DFT results

| Compound | Symmetry | Method | Result |
|---|---|---|---|
| NiSeS | #156 | r²SCAN+rVV10 | V$_{zz}$ at the Ni nucleus 0.93 ×10²¹ V/m²; quadrupole asymmetry parameter for nickel 0.00; magnitude of C$_{Q}$(Ni) 3.65 MHz; frequency of the uppermost Ni NQR line 1.82 MHz; V$_{zz}$ at the Se nucleus 4.48 ×10²¹ V/m²; quadrupole asymmetry parameter for selenium 0.00 |
| Li2In2Te3S | C2 | r²SCAN+rVV10 | V$_{zz}$ at the Li nucleus -0.096 ×10²¹ V/m²; quadrupole asymmetry parameter for lithium 0.28; magnitude of C$_{Q}$(Li) 0.093 MHz; frequency of the uppermost Li NQR line 0.047 MHz; V$_{zz}$ at the In nucleus -1.52 ×10²¹ V/m²; quadrupole asymmetry parameter for indium 0.23 |
| Ho2Ge2O7 | P41212 | r²SCAN | V$_{zz}$ at the Ge nucleus -8.31 ×10²¹ V/m²; quadrupole asymmetry parameter for germanium 0.50; magnitude of C$_{Q}$(Ge) 39.4 MHz; frequency of the uppermost Ge NQR line 6.43 MHz |
| Sr5Al5Sn | P-6m2 | r²SCAN | V$_{zz}$ at the Sn nucleus 3.10 ×10²¹ V/m²; quadrupole asymmetry parameter for tin 0.00 |
| stannite-type CoCu2SiS4 | - | r²SCAN | V$_{zz}$ at the Cu nucleus -1.69 ×10²¹ V/m²; quadrupole asymmetry parameter for copper 0.08; magnitude of C$_{Q}$(Cu) 9.00 MHz; frequency of the uppermost Cu NQR line 4.51 MHz; V$_{zz}$ at the Co nucleus 4.96 ×10²¹ V/m²; quadrupole asymmetry parameter for cobalt 0.01 |
| Ta4C2N | R-3m | r²SCAN | V$_{zz}$ at the C nucleus 0.24 ×10²¹ V/m²; quadrupole asymmetry parameter for carbon 0.00; V$_{zz}$ at the N nucleus -0.39 ×10²¹ V/m²; quadrupole asymmetry parameter for nitrogen 0.00; magnitude of C$_{Q}$(N) 0.191 MHz; frequency of the uppermost N NQR line 0.143 MHz |
| FeP$_{2}$O$_{7}$ | #12 | r²SCAN+U | V$_{zz}$ at the Fe nucleus -1.52 ×10²¹ V/m²; quadrupole asymmetry parameter for iron 0.45 |
| Sc7BiP5 | Cmcm | r²SCAN | V$_{zz}$ at the Bi nucleus -22.5 ×10²¹ V/m²; quadrupole asymmetry parameter for bismuth 0.42; magnitude of C$_{Q}$(Bi) 229 MHz; frequency of the uppermost Bi NQR line 37.6 MHz |